First-principles data

## Si(001)-(2×1):Cl at an in-plane strain of −3.0%, reaction SiCl2(g) + Cl* → SiCl3* (insertion in a surface bond) at a surface Si atom, 2.22 nm² cell
transition-state theory on HSE06-D3(BJ)//r2SCAN+rVV10 results
remark: not checked against measurements
log10(k/s⁻¹) from the adsorbed state at 800 °C: 9.3
log10(k/s⁻¹) from the adsorbed state at 1000 °C: 9.7

## a-SiO2 with 4.1 OH/nm², reaction OH* + MeSO3H → O3SMe* + H2O (surface group's replacement), 1.45 nm² cell
transition-state theory on HSE06-D3(BJ)//r2SCAN+rVV10 results
remark: not checked against measurements; one patch of a glass that a learned potential made
log10(k/s⁻¹) from the adsorbed state at 400 °C: 4.4